First-principles data

Task: estimate the phonons alone in r²SCAN, at 300 K result for Zr2InN (P63/mmc).
Answer: electron mean free path λ at 300 K (r2SCAN) 6.5 nm

Task: estimate the DFT-HSE06 result for Al4Ga2O9 (C2/m) (temperature: 300).
Answer: component of the lattice thermal conductivity tensor along c at 300 K (DFT-HSE06, BTE) 20.24 W/m-K

Q: What does DFT-r2SCAN give for In4RhBa (Pmma)?
A: The density is 7.56 g/cm^3, the decomposition energy (negative if stable) is 17 meV atom⁻¹, the cohesive energy (E_coh) is 3.39 eV per atom and the DOS at E_F is 0.29 per eV per atom.

Task: estimate the DFT-HSE06 result for ZrGe2O6 (P4_2/mnm).
Answer: calculated min. direct gap 4.46 eV

Task: estimate the r²SCAN+rVV10 result for RhBiTe (Pca2_1).
Answer: rigidity modulus 62 GPa and E-modulus 155 GPa

Q: What does DFT-r2SCAN give for the (101) face of Ga4Ag4Sr3 (Immm)?
A: The surface formation energy is 0.8 J m-2.

Q: What does r²SCAN+rVV10 give for ZnHgGe2As4 (I-4)?
A: The thermal-conductivity-weighted median phonon mean free path at 300 K from r2SCAN BTE calculations is 93.5 nm and the 4ph scattering rate Γ_4ph normalised by the total rate for heat-carrying modes at 300 K (BTE with r2SCAN force constants) is 17.5 %.

Q: What does AMSET without the carriers' screening of phonons (r²SCAN's bands fitted to HSE06's, with spin-orbit coupling) give for Be2MgTe3 (Cc)?
A: The polar optical phonon (POP) fraction of intrinsic hole scattering at 600 K is 94 %, the p-type power factor anisotropy at 600 K (AMSET, best-axis peak over worst-axis value at the same doping) is 1.1, the AMSET best-axis power factor S²σ at optimal hole doping at 600 K is 13.6 μW/(cm K²), the AMSET-predicted p-type electrical conductivity at a carrier density of 10¹⁹ cm⁻³ and T = 600 K is 43 S/cm and the μ_p from AMSET at 600 K and 10¹⁹ holes/cm³ is 27 cm²/Vs.